Computed values

Task: estimate the r²SCAN+rVV10 result for ordered ZrSe2.5S0.5 in P-1.
Answer: crystal density 5.40 g/cm3, energy relative to competing phases 6 meV atom⁻¹ and cohesive energy E_c 4.85 eV atom⁻¹

Q: What does r²SCAN give for Rh2ErCa2 in Immm?
A: The crystal density is 6.39 g/cm3, the energy relative to competing phases is 82 meV atom⁻¹ and the DOS at E_F is 0.43 per eV per atom.